Simulation summary

Q: What does r2SCAN-D4//ωB97X-D3(BJ) give for gaseous RuOBr4 (name: tetrabromooxoruthenium) (remark: not checked against measurements)?
A: The ionization energy without geometry relaxation is 9.07 eV, the first adiabatic ionization energy (cation relaxes to a rearranged structure) is 9.39 eV, the EA_v is 3.42 eV, the adiabatic EA is 4.12 eV and the anion VDE is 4.27 eV.